Calculated properties

- Sc5SiS5 (C2/m), Y_Sc center (site 1 of 3), 1 in every 20 substituted: HISS density of electronic states g(E) within roughly 0.4 eV on either side of the Fermi level 0.179 states/eV per atom